DFT results

DFT-PBEsol run on In4GaAl2As7 in P1, neutral Al-on-As antisite (site 7 of 7), 28-atom cell (remark: doubtful) finished: net spin moment of the cell = 0.288 μB, largest spin moment on one atom = 0.038 μB
r2SCAN+D3(BJ)-ATM run on BaTlO6I in P312, neutral Tl interstitial, 27-atom cell finished: net spin moment of the cell = 1 μB, largest spin moment on one atom = 0.197 μB
DFT-PBEsol run on KCN6O2 in P-1, #2, B_C defect, site fraction 1/4 finished: net spin moment of the cell = 1 μB, largest spin moment on one atom = 0.129 μB
DFT-r2SCAN run on TaGdNaKO5 in P4/nmm, #129, N_O defect (6-fold site), site fraction 1/20 (remark: doubtful) finished: net spin moment of the cell = 28.9 μB, largest spin moment on one atom = 6.744 μB
DFT-HSE06 run on Fr3HCl2 in P-3m1, #164, Ba_Fr defect (next to 3 Cl and 3 H), site fraction 1/12 finished: net spin moment of the cell = 1 μB, largest spin moment on one atom = 0.035 μB
DFT-PBEsol run on Ga2In2As3Sb in Pmm2, #25, neutral Sb_Ga defect (next to 2 As and 2 Sb), 32-atom supercell (remark: doubtful) finished: net spin moment of the cell = 0.472 μB, largest spin moment on one atom = 0.070 μB
PBEsol+U run on Ni5Ba6O15 in R32, #155, Ga_Ni defect (site 2 of 3), site fraction 1/5 finished: net spin moment of the cell = 1 μB, largest spin moment on one atom = 0.842 μB
DFT-PBEsol run on pyrite-type GeN2, Ag_Ge defect, site fraction 1/16 finished: net spin moment of the cell = 1 μB, largest spin moment on one atom = 0.284 μB